First-principles data

TiPdSi2 (Pmmm) by GGA-PBEsol => near-Fermi-level density of states (DOS, window half-width ≈ 0.2 eV) 0.473 states/eV per atom, ⟨vF⟩ 4.530 10⁵ m/s, GH 30.35 GPa, aggregate Young's modulus Y (VRH) 85.76 GPa, Poisson's ratio (Hill) 0.413, longitudinal acoustic velocity (polycrystalline average) 5.686 km s⁻¹
Mn3Co3Sn2 (P-4m2) by DFT-LDA => near-Fermi-level density of states (DOS, window half-width ≈ 0.2 eV) 1.406 states/eV per atom, degree of spin polarisation around EF -31.46 %, largest atomic spin magnetic moment 2.665 Bohr magnetons
MoAlGe (P3212) by SCAN => near-Fermi-level density of states (DOS, window half-width ≈ 0.2 eV) 0.552 states/eV per atom
MnRh3B2C2 (P-6m2), -2.4% uniaxial strain along [0001] by PW91 => near-Fermi-level density of states (DOS, window half-width ≈ 0.2 eV) 0.286 states/eV per atom
VWCrN3 (P3m1), on the lattice of TaWCrN3 by r²SCAN+rVV10 => near-Fermi-level density of states (DOS, window half-width ≈ 0.2 eV) 0.174 states/eV per atom, degree of spin polarisation around EF 34.40 %, largest atomic spin magnetic moment 3.602 Bohr magnetons
ZrPtP2Cl2 (P2/m) by optB88-vdW (remark: doubtful) => near-Fermi-level density of states (DOS, window half-width ≈ 0.2 eV) 0.287 states/eV per atom
Ta2WMo2C5 (P3m1), +3% biaxial strain in the (0001) plane by GGA-PBEsol => near-Fermi-level density of states (DOS, window half-width ≈ 0.2 eV) 0.424 states/eV per atom, strain energy per atom 40.48 meV atom⁻¹, average in-plane stress (σxx + σyy)/2 (tensile > 0) 20.20 GPa
Na2TiCrO6 (P4/mmm) by r2SCAN meta-GGA => near-Fermi-level density of states (DOS, window half-width ≈ 0.2 eV) 0.242 states/eV per atom
TaVSe5 (I4mm), at 4 GPa by vdW-DF-cx => near-Fermi-level density of states (DOS, window half-width ≈ 0.2 eV) 0.619 states/eV per atom
InSn2N (P63/mmc) by r2SCAN meta-GGA (remark: doubtful) => near-Fermi-level density of states (DOS, window half-width ≈ 0.2 eV) 0.346 states/eV per atom
Ca2CoAg (P4/mmm), -2% biaxial strain in the (001) plane by revPBE (remark: doubtful) => near-Fermi-level density of states (DOS, window half-width ≈ 0.2 eV) 1.137 states/eV per atom, degree of spin polarisation around EF -68.90 %, strain energy per atom 3.034 meV atom⁻¹, average in-plane stress (σxx + σyy)/2 (tensile > 0) -1.118 GPa
WNi (P4/mmm) by LDA+SOC => near-Fermi-level density of states (DOS, window half-width ≈ 0.2 eV) 0.920 states/eV per atom, ⟨vF⟩ 4.010 10⁵ m/s
Cd2AsI (R-3m), +2% biaxial strain in the (10-10) plane, other dimensions held by GGA-PBEsol => near-Fermi-level density of states (DOS, window half-width ≈ 0.2 eV) 0.236 states/eV per atom, ⟨vF⟩ 6.191 10⁵ m/s, strain energy per atom 5.818 meV atom⁻¹, average in-plane stress (σxx + σyy)/2 (tensile > 0) 1.930 GPa
AsSb (R3m) by r2SCAN meta-GGA (remark: doubtful) => near-Fermi-level density of states (DOS, window half-width ≈ 0.2 eV) 0.050 states/eV per atom
IrMn (P4/mmm) by GGA-PBEsol => near-Fermi-level density of states (DOS, window half-width ≈ 0.2 eV) 0.970 states/eV per atom, ⟨vF⟩ 4.908 10⁵ m/s, degree of spin polarisation around EF 11.94 %
PdTa2S2Se4 (C2/m), +1% biaxial strain in the (010) plane by PBE+D3(BJ) => near-Fermi-level density of states (DOS, window half-width ≈ 0.2 eV) 0.192 states/eV per atom, strain energy per atom 1.310 meV atom⁻¹, average in-plane stress (σxx + σyy)/2 (tensile > 0) 1.133 GPa
TaReMo2P4 (Pmm2), +2% biaxial strain in the (001) plane, other dimensions held by GGA-PBE => near-Fermi-level density of states (DOS, window half-width ≈ 0.2 eV) 0.427 states/eV per atom, strain energy per atom 19.23 meV atom⁻¹, average in-plane stress (σxx + σyy)/2 (tensile > 0) 10.03 GPa
Co2CuIn (P3m1) by LAK => near-Fermi-level density of states (DOS, window half-width ≈ 0.2 eV) 0.834 states/eV per atom, largest atomic spin magnetic moment 2.147 Bohr magnetons
TiSe2 (titanium(IV) selenide), isolated sheet by r2SCAN meta-GGA => near-Fermi-level density of states (DOS, window half-width ≈ 0.2 eV) 0.179 states/eV per atom, average in-plane Young's modulus Y2D 67.46 N/m
CuO (copper monoxide) (P42/mmc) by r2SCAN meta-GGA => near-Fermi-level density of states (DOS, window half-width ≈ 0.2 eV) 0.542 states/eV per atom, ⟨vF⟩ 3.042 10⁵ m/s
Fe2AsBr (P-6m2), at 10 GPa by GGA-PBEsol (remark: doubtful) => near-Fermi-level density of states (DOS, window half-width ≈ 0.2 eV) 0.880 states/eV per atom, degree of spin polarisation around EF -50.41 %
ordered CoHg0.5Cd0.5 (Fm-3m) by GGA-PBE (remark: not the ground state) => near-Fermi-level density of states (DOS, window half-width ≈ 0.2 eV) 1.888 states/eV per atom, ⟨vF⟩ 1.614 10⁵ m/s, largest atomic spin magnetic moment 1.160 Bohr magnetons
ordered CoNiSi0.5Ge1.5 (Pm) by GGA-PBE => near-Fermi-level density of states (DOS, window half-width ≈ 0.2 eV) 0.398 states/eV per atom
PdAuSn6Bi2 (P2) by GGA-PBEsol (remark: doubtful) => near-Fermi-level density of states (DOS, window half-width ≈ 0.2 eV) 0.385 states/eV per atom
Sn (elemental tin) (R-3m) by PBE+D3 => near-Fermi-level density of states (DOS, window half-width ≈ 0.2 eV) 0.542 states/eV per atom
PrBi2O4I (P4/mmm), at 16 GPa by r2SCAN meta-GGA => near-Fermi-level density of states (DOS, window half-width ≈ 0.2 eV) 0.176 states/eV per atom, degree of spin polarisation around EF 86.63 %, largest atomic spin magnetic moment 1.733 Bohr magnetons
HfReS3Se (P3m1), on the lattice of MoReS3Se by DFT-LDA => near-Fermi-level density of states (DOS, window half-width ≈ 0.2 eV) 0.843 states/eV per atom
Mo4Cr2CN (P-3m1) by GGA-PBE (remark: doubtful) => near-Fermi-level density of states (DOS, window half-width ≈ 0.2 eV) 0.750 states/eV per atom
VNbO4 (Cmmm) by vdW-DF-cx => near-Fermi-level density of states (DOS, window half-width ≈ 0.2 eV) 0.567 states/eV per atom, degree of spin polarisation around EF 82.07 %, largest atomic spin magnetic moment 1.448 Bohr magnetons
Ti2HfCN2 (P3m1), +1% biaxial strain in the (0001) plane by TPSS => near-Fermi-level density of states (DOS, window half-width ≈ 0.2 eV) 0.367 states/eV per atom
TaWTe8 (P422) by r2SCAN meta-GGA => near-Fermi-level density of states (DOS, window half-width ≈ 0.2 eV) 0.303 states/eV per atom
β′-AgZn (Pm-3m), +2.25% uniaxial strain along [110] by r²SCAN+D3(BJ) => near-Fermi-level density of states (DOS, window half-width ≈ 0.2 eV) 0.233 states/eV per atom, ⟨vF⟩ 14.81 10⁵ m/s